First-principles data

With rev-vdW-DF2, we obtain for an ordered monolayer of the phosphonic acid C6H6F9O3P (R-PO(OH)2 → RPO3H* + H*, R = 1H,1H,2H,2H-perfluorohexyl, H* on a surface anion) on bare wurtzite ZnO(10-10) (1.99 molecules per nm², 1 per cell) (remark: this kind of calculation missed its lab check; such changes were mostly too negative) a change in work function on coating (the step in the vacuum level, with no band bending) of -0.18 eV.